DFT results

Formula & Space group & System & Functional & Remark & Result \\
\hline
Al3TiRh4 & P4/mmm & - & r²SCAN+D3(BJ)-ATM & - & mean density of states in a window of roughly ±0.2 eV centred on E$_F$ 0.493 states/eV per atom \\
PdPtAuCu2 & Cm & at 10 GPa & DFT (PBEsol) & - & mean density of states in a window of roughly ±0.2 eV centred on E$_F$ 0.442 states/eV per atom \\
Ti$_4$MoPd & P4/mmm, no. 123 & - & r2SCAN meta-GGA & - & mean density of states in a window of roughly ±0.2 eV centred on E$_F$ 1.221 states/eV per atom; directionally averaged bare plasma frequency 4.092 eV; ħω_p,ab 4.607 eV; Drude plasma energy ħω_p along the c axis 2.789 eV; ⟨ρλ⟩ (orientational average) 9.500 10⁻¹⁶ Ω m²; resistivity–mean free path product in the basal plane 7.512 10⁻¹⁶ Ω m² \\
IrNiSi$_2$ & Pmm2, no. 25 & - & vdW-DF2 & - & mean density of states in a window of roughly ±0.2 eV centred on E$_F$ 0.332 states/eV per atom; average Fermi velocity 4.992 10⁵ m/s; directionally averaged bare plasma frequency 4.523 eV; ⟨ρλ⟩ (orientational average) 15.31 10⁻¹⁶ Ω m² \\
Sr$_2$PdPtPb$_6$ & Amm2, no. 38 & on the lattice of Sr2PdPtSn6 & r²SCAN+SOC & - & mean density of states in a window of roughly ±0.2 eV centred on E$_F$ 0.307 states/eV per atom \\
IrNi$_3$ & Pm$\bar{3}$m, no. 221 & - & DFT (PBEsol) & - & mean density of states in a window of roughly ±0.2 eV centred on E$_F$ 1.764 states/eV per atom; directionally averaged bare plasma frequency 6.681 eV; ⟨ρλ⟩ (orientational average) 4.163 10⁻¹⁶ Ω m² \\
Mg2Pt & C2/c & - & DFT-LDA & - & mean density of states in a window of roughly ±0.2 eV centred on E$_F$ 0.288 states/eV per atom \\
PtNiSi & F$\bar{4}$3m, no. 216 & on the lattice of PtPdSi & r2SCAN meta-GGA & doubtful & mean density of states in a window of roughly ±0.2 eV centred on E$_F$ 0.574 states/eV per atom; average Fermi velocity 5.281 10⁵ m/s; highest spin magnetic moment among all atomic sites 0.001 Bohr magnetons \\
NbNiCo$_4$ & F$\bar{4}$3m, no. 216 & - & SOGGA & - & mean density of states in a window of roughly ±0.2 eV centred on E$_F$ 1.736 states/eV per atom; near-E$_F$ spin polarization -66.56 %; highest spin magnetic moment among all atomic sites 0.964 Bohr magnetons \\
CaIn$_3$Zn & I4mm, no. 107 & - & BEEF-vdW & - & mean density of states in a window of roughly ±0.2 eV centred on E$_F$ 0.274 states/eV per atom \\
AuCuZnAl & P4mm & - & SCAN & - & mean density of states in a window of roughly ±0.2 eV centred on E$_F$ 0.220 states/eV per atom; average Fermi velocity 10.74 10⁵ m/s \\
ScAgCd$_2$ & Fm$\bar{3}$m, no. 225 & +1.6% biaxial strain in the (111) plane & WC & - & mean density of states in a window of roughly ±0.2 eV centred on E$_F$ 0.470 states/eV per atom; average Fermi velocity 5.572 10⁵ m/s \\
ScRhPt2 & P4/mmm & - & OFR2 & - & mean density of states in a window of roughly ±0.2 eV centred on E$_F$ 0.826 states/eV per atom; average Fermi velocity 4.307 10⁵ m/s \\
Ti$_2$Pt$_2$Ni$_2$InAl & P$\bar{4}$m2, no. 115 & +0.5% uniaxial strain along [001] & OFR2 & - & mean density of states in a window of roughly ±0.2 eV centred on E$_F$ 0.791 states/eV per atom \\
La$_2$Ge$_2$Se & R$\bar{3}$m, no. 166 & - & DFT-LDA & - & mean density of states in a window of roughly ±0.2 eV centred on E$_F$ 0.359 states/eV per atom \\
GaIn$_3$As$_4$ & P2/m, no. 10 & - & r²SCAN-L & - & mean density of states in a window of roughly ±0.2 eV centred on E$_F$ 0.392 states/eV per atom \\